First-principles data

When the formation of Al(N(CH$_{3}$)$_{2}$)(Me-amd)* and N(CH$_{3}$)$_{2}$* from the surface-bound amidinate complex Al(N(CH$_{3}$)$_{2}$)2(Me-amd) on the Al/Ru-terminated (110) facet of RuAl (Me-amd: N,N'-dimethylacetamidinate) is calculated with RPBE//rev-vdW-DF2 (remark: this method puts whole depositions too far uphill), the reaction energy with each species adsorbed separately is -0.83 eV.
We ran RPBE//r²SCAN+rVV10 on the reaction WF5* → WF4* + F* (further dissociation; following WF6 → WF5* + F*; the grafted W is bonded to three N of the surface) on adsorbate-free β-Si$_{3}$N$_{4}$(0001) (1.50 nm² supercell) (remark: not checked against measurements; the starting surface has a lower form) and found that its E$_{rxn}$ is -1.88 eV and its reaction energy to the product, at the best site found is -2.06 eV.
We ran r²SCAN+rVV10//rev-vdW-DF2 on the CHCHCH* fragmentation step giving C$_{2}$H$_{2}$* + CH* on an Rh(100) slab (remark: not checked against measurements) and found that its reaction energy with each species adsorbed separately is -0.81 eV.
When Si$_{3}$H$_{8}$* → SiH$_{3}$SiHSiH$_{3}$* + H* over Si-terminated NbSi$_{2}$(10-12) in the presence of 7.8 CH$_{3}$O per nm² (supercell area of 1.53 nm²) is calculated with optB88-vdW//rev-vdW-DF2 (remark: not checked against measurements; the surface itself rearranges; an adsorbed state may be short-lived; it may split as it lands; the layer rearranges into a higher form than its reference, and a lower one may exist), the reaction energy with each species adsorbed separately is 1.10 eV.
We ran r²SCAN+rVV10 on the reaction Ge-S + NH3 → Ge-NH2 + H-S of one molecule with one Ge-S bond in amorphous GeS2 (at one 2.42 Å bond picked for a low product, with the attacked Ge bonded to 2 S, and the leaving S to 2 Ge at an angle of 89° to the bond) (remark: this method missed its lab check on reaction energies; a learned potential made the glass; other bonds change too; includes a lasting rearrangement of the glass; the search may have missed a lower form) and found that its energy of reaction from the separated gas molecule and glass, negative when energetically favored is -0.09 eV.
When the surface reaction CH$_{3}$OH_ads → CH$_{2}$OH_ads + H_ads on Ru(10-15) with 5.9 × 10¹⁴ cm⁻² of preadsorbed C$_{2}$H$_{5}$ (supercell area of 1.35 nm²) is calculated with rev-vdW-DF2 (remark: not checked against measurements; the layer rearranges into a higher form than its reference, and a lower one may exist; the layer rearranges into a lower form than its reference; the layer has a lower arrangement that the search missed; the search may have missed a lower arrangement of the layer), the reaction energy with each species adsorbed separately is 0.01 eV.
We ran rev-vdW-DF2 on cyclo[CCH$_{2}$CHCHCHCHCH$_{2}$CH]* → cyclo[CCCH$_{2}$CHCHCHCHCH$_{2}$]* + H* on Al/Cu-terminated θ-CuAl$_{2}$(101) (remark: not checked against measurements; the surface itself rearranges) and found that its reaction energy with each species adsorbed separately is 0.38 eV.
We ran RPBE//r²SCAN+rVV10 on the etch step *TaOF + *F → TaOF2(g) (the Ta is an adatom, and takes F from the terrace) on Ta(110) at a terrace loading of 0.8 F/nm² (1.23 nm² supercell) (remark: not checked against measurements; its electronic state is in doubt; the product is barely a minimum) and found that its E$_{rxn}$ to the adsorbed product state is 0.68 eV.
When the reaction Zn-O + NH3 → Zn-NH2 + H-O of one molecule with one Zn-O bond in amorphous InGaZnO$_{4}$ network (on average for 3 bonds taken as representative) is calculated with r²SCAN+rVV10 (remark: this method missed its lab check on reaction energies; a learned potential made the glass; the search is unsure in glasses with a metal; at some sites the attacked bond doesn't fully break), the energy of reaction from the separated gas molecule and glass, negative when energetically favored is 1.38 eV.
When the elementary step *HI → *H + *I on the Al-terminated (10-11) surface of Ni$_{2}$Al$_{3}$ is calculated with optB88-vdW//rev-vdW-DF2 (remark: not checked against measurements), the reaction energy with each species adsorbed separately is -2.29 eV.
When the reaction Y-O + NH3 → Y-NH2 + H-O of one molecule with one Y-O bond in amorphous Y$_{2}$Si$_{2}$O$_{7}$ network (on average for 3 bonds taken as representative) is calculated with r²SCAN+rVV10 (remark: this method missed its lab check on reaction energies; a learned potential made the glass; the search is unsure in glasses with a metal; at some sites the attacked bond doesn't fully break), the energy of reaction from the separated gas molecule and glass, negative when energetically favored is 1.51 eV.
We ran r²SCAN+rVV10//rev-vdW-DF2 on the reaction Al(N(CH3)2)2Cl* → Al(N(CH3)2)Cl* + N(CH3)2* on Al-terminated D023-ZrAl3(110) (remark: this method puts whole depositions too far uphill) and found that its reaction energy with each species adsorbed separately is -0.29 eV.
We ran RPBE//rev-vdW-DF2 on the reaction Ni(tmeda)(CH3)Cl* → Ni(tmeda)Cl* + CH3* on Al-terminated NiAl(100) (tmeda: tetramethylethylenediamine) (remark: this method puts whole depositions too far uphill; a bond is so stretched that an adsorbate may be little more than its pieces) and found that its reaction energy with each species adsorbed separately is -1.07 eV.
When the reaction NH3* + O* → NH2* + OH* on Si/Ti-terminated C54-TiSi2(131) (axes a < b < c) is calculated with optB88-vdW//rev-vdW-DF2 (remark: not checked against measurements), the reaction energy with each species adsorbed separately is 0.73 eV.
We ran r²SCAN on r²SCAN+rVV10 geometries on the reaction Si-O + NH3 → Si-NH2 + H-O of one molecule with one Si-O bond in amorphous SiO$_{2}$ (densified) (minimum encountered when sampling such bonds) (remark: the same calculation in r2SCAN+rVV10 missed its lab check on reaction energies; the glass is a bond-switching model) and found that its energy of reaction from the separated gas molecule and glass, negative when energetically favored is -0.05 eV.
We ran RPBE//r²SCAN+rVV10 on the reaction WF5* → WF4* + F* (further dissociation; following WF6 → WF5* + F*; the grafted W is bonded to two O of the surface) on monoclinic-phase HfO$_{2}$(-111) with no adsorbates (1.31 nm² supercell) (remark: not checked against measurements) and found that its E$_{rxn}$ is -1.20 eV and its reaction energy to the product, at the best site found is -1.91 eV.